We ran DFT (PBEsol) on the band of the torsion of OH bonded to Si (one mode per cell) at the reacting site before the step O-HfCl(OH)2* + H2O → O-Hf(OH)3* + HCl (earlier: HfCl4 binds at O-H and loses Cl as HCl, then H2O replaces the grafted group's Cl with OH, releasing HCl (twice)) on α-cristobalite SiO2(101) with 4.9 single silanols per nm² (1.6 nm² cell) (remark: not checked against measurements; rough, from few k-points) and found that its sum of the two in-plane components of the infrared intensity per cell is 160 km/mol.
We ran r2SCAN+rVV10 on the band of the rock of CH3 bonded to Si (mixed with the antisymmetric Si-C stretch of CH3 bonded to Si; the 3rd highest in wavenumber of 3 such; one mode per cell) at the reacting site after the step N-H* + SiMe3Cl → N-SiMe2Cl* + CH4 on β-Si3N4(0001) with 6.0 NH2/nm² and 6.0 NH/nm² (cell area 1.5 nm²) (remark: not checked against measurements; the product may have lower forms) and found that its surface-normal component of the infrared intensity per cell is 0.1 km/mol.
We ran rev-vdW-DF2 on the band of the Si-H stretch of SiH bonded to Ge and two Si (one mode per cell) beside the reacting site before the step SiH2Cl2(g) → SiHCl2* + H* (at two bonded surface atoms (bare Ge and bare Ge)) on otherwise H-terminated Si(110) (cell area 1.3 nm²) (remark: not checked against measurements) and found that its surface-normal component of the infrared intensity per cell is 8.1 km/mol.
When the band of the skeletal bend at S bonded to C and three O (mixed with the bend of OH bonded to two Hf; the higher in wavenumber of 2 such; 4 modes per cell) at the reacting site after the step OH* + MeSO3H → O3SMe* + H2O on (-111) facet of monoclinic HfO2 hydroxylated to 2.3 terminal and 2.3 bridging OH sites per nm² (cell area 1.3 nm²) is calculated with DFT (PBEsol) (remark: not checked against measurements; the product may have lower forms), the surface-normal component of the infrared intensity per cell is 53 km/mol.